Relaxed structures from a DFT study of the aqueous cleavage of the Ga-P bond of Ga(OH)2(H2O)-PH2 (a cluster model of GaP) by acid hydrolysis with H3O⁺; no further explicit waters, hydrolysis

They can include metastable forms and fragments. Learned potentials proposed many of the starting structures.

An intermediate (1 Ga, 9 H, 4 O and 1 P atoms, charge +1, singlet), relaxed in B3LYP-D4 in a continuum of water:
15
pbc="F F F"
O 0.392 1.943 -0.821
Ga -0.393 0.27 0.273
O -1.147 -1.445 1.284
O -2.027 0.406 -0.554
P 1.193 -1.254 -0.755
O 0.126 0.977 1.887
H 1.328 2.151 -0.658
H -2.118 -1.5 1.289
H 0.297 1.891 -1.788
H -2.071 1.168 -1.15
H 1.869 -2.084 0.155
H 0.611 -2.164 -1.654
H 2.226 -0.667 -1.502
H 0.583 1.825 1.783
H -0.868 -1.518 2.213
